Calculated properties

At the PBEsol level, AgGaTe2 [I-42d] shows a calculated E_g (direct) of 0.27 eV. As measured, it has a band gap of 1.32 eV (chalcopyrite, 298 K, direct). According to HSE06, CuGa3P2Se2 [P-4m2, #115] has a calculated E_g (direct) of 1.63 eV. According to HSE06, LiScSi2O6 [C2/c, #15] has a calculated E_g (direct) of 7.21 eV. According to HSE06, double perovskite barium manganese tungstate has a calculated E_g (direct) of 3.19 eV.